Computed values

compound  space group  system  functional  density of states within about 0.4 eV of the Fermi level [states/eV per atom]
ScMn2  P6_3/mmc, no. 194  -  LDA  1.122
PdSe2  Pa-3  +1.5% biaxial strain in the (110) plane  TPSS  0.586